First-principles data

trigonal MgCdZn2S4 (P3m1, no. 156) by DFT-PBEsol -> reciprocal of the direction-averaged inverse hole effective mass 0.511 mₑ, G_Hill 23.47 GPa, Young's modulus (Voigt–Reuss–Hill average) 63.03 GPa, single-crystal elastic constant C11 98.30 GPa, single-crystal elastic constant C12 52.10 GPa
orthorhombic Y3BiO4Se2 (Amm2, no. 38), -0.5% equibiaxial strain in (010) by DFT (LDA) -> reciprocal of the direction-averaged inverse hole effective mass 0.556 mₑ, strain energy 0.504 meV/atom, mean in-plane stress (negative in compression) -0.963 GPa
cubic strontium monoselenide (Fm-3m, no. 225) by DFT (r2SCAN) -> reciprocal of the direction-averaged inverse hole effective mass 0.471 mₑ
KScTi2O6 (Amm2) by DFT-PBE -> reciprocal of the direction-averaged inverse hole effective mass 1.738 mₑ
cotunnite-type calcium dihydride (Pnma, no. 62), -0.8% equibiaxial strain in (010) by DFT-PBE (remark: doubtful) -> reciprocal of the direction-averaged inverse hole effective mass 1.893 mₑ
tetragonal Sr2SnTiO6 (P4/mmm, no. 123) by AM05 (remark: doubtful) -> reciprocal of the direction-averaged inverse hole effective mass 1.081 mₑ
orthorhombic silver tetrathiophosphate (Pmn21, no. 31), +3.6% equibiaxial strain in (001) by DFT (r2SCAN) -> reciprocal of the direction-averaged inverse hole effective mass 1.253 mₑ, mean in-plane stress (negative in compression) 2.943 GPa
trigonal ordered WSe1.75Te0.25 (P3m1, no. 156), -3% equibiaxial strain in (0001) by PBE+D3(BJ) -> reciprocal of the direction-averaged inverse hole effective mass 0.831 mₑ, strain energy 27.75 meV/atom, mean in-plane stress (negative in compression) -7.610 GPa
LiCaHSnO4 (P21) by DFT-PBEsol (remark: doubtful) -> reciprocal of the direction-averaged inverse hole effective mass 2.148 mₑ
tetragonal ZrWO5 (I4mm, no. 107) by r2SCAN+rVV10 (remark: doubtful) -> reciprocal of the direction-averaged inverse hole effective mass 1.576 mₑ
monoclinic Ge5O6 (P21/c, no. 14) by DFT-PBEsol -> reciprocal of the direction-averaged inverse hole effective mass 0.913 mₑ
monoclinic K6S2HCl (C2, no. 5) by DFT-PBEsol (remark: doubtful) -> reciprocal of the direction-averaged inverse hole effective mass 5.200 mₑ